AuScF6 [P-1] was studied in r2SCAN+rVV10, where its net moment equals 0.00 μB per atom. WNiP [#189] was studied in DFT (r2SCAN), where its density equals 12.45 g/cm³, its cohesive energy equals 5.69 eV/atom and its states at Fermi level equals 0.80 per eV per atom. TlAu3S2 [#166] was studied in r2SCAN+rVV10, where its volume equals 27.4 Å³ per atom. Mn2Fe2O5 [#12] was studied in DFT (r2SCAN), where its net moment equals 0.00 μB per atom. Within DFT (r2SCAN), ThVO4 [#141] (element: Li) is found to have a largest strain on filling it with Li of 2.3 %, a mean voltage of filling it with Li of 1.17 V and a capacity on filling it with Li of 76 mAh/g. Within DFT-PBE, CrN [P63mc] (no spin) is found to have an energy of formation of -0.51 eV per atom. Experimentally, CrN (Fm-3m) has a formation enthalpy of -117.88 kJ/mol (298 K). Within DFT (r2SCAN), Mn3Cu3SiAs2 [#189] is found to have a volume of 14.4 Å³ per atom. K2MoBr4 [#123] was studied in r2SCAN+U, where its density equals 3.31 g/cm³ and its energy above competing phases equals 51 meV/atom. ZnCo(PO4)(OH) [#2] was studied in r2SCAN+U, where its largest atomic moment equals 2.64 μB, its magnetisation equals 0.00 T and its lead of parallel spins over the best other order equals -1 meV per magnetic atom. Within r2SCAN+U, Mn4NCl5 [P31m] is found to have a net moment of 0.00 μB per atom. Nb2MoGe2 [P4/mbm] (no spin) was studied in DFT (r2SCAN), where its shear modulus equals 104 GPa and its Young's modulus equals 266 GPa. Mn2Co2N (100) [#123] was studied in DFT (r2SCAN), where its surface energy equals 1.72 J/m². Rb2LiBiBr6 [C2/m] was studied in r2SCAN+rVV10, where its volume equals 32.5 Å³ per atom. LiRh8 [#139] was studied in DFT (r2SCAN), where its net moment equals 0.00 μB per atom. KAlF4 [P4/mmm] was studied in DFT (r2SCAN), where its calculated band gap equals 7.92 eV. Within DFT-PBE, TiWB3 [#63] is found to have an energy of formation of -0.79 eV per atom.